We ran HSE06 on r²SCAN+rVV10 geometries on Gd-substituted Pbca Hf0.75Zr0.25O2 (antipolar orthorhombic), Gd/(all cations) = 12.5%, compensating O vacancy site fraction = 3.12% (fully relaxed Hf21Zr7Gd4O62 supercell, one special quasi-random structure) (remark: not checked against measurements) and found that its energy relative to the polar orthorhombic Pca2_1 phase is 1.3 meV per formula unit.